crystal  case  theory  remark  core-level C 1s binding-energy shift (relative to C bonded to H and 2 C in gaseous aniline, 1.39 and 1.39 Å from its heavy neighbours) [eV]  initial-state part of the C 1s shift (relative to C bonded to H and 2 C in gaseous aniline, 1.39 and 1.39 Å from its heavy neighbours) [eV]  final-state (screening) part of the C 1s shift (relative to C bonded to H and 2 C in gaseous aniline, 1.39 and 1.39 Å from its heavy neighbours) [eV]
(101)-oriented α-cristobalite SiO2 with a single-silanol surface concentration of 4.9 × 10¹⁴ cm⁻²  C atom (in a molecule with no bond to the surface; bonded to H and 2 C; one of 5 alike) of intact adsorbed aniline, at a coverage of 0.61/nm²  r2SCAN ΔSCF on r2SCAN+rVV10 geometries  not checked against measurements  0.15  0.81  -0.66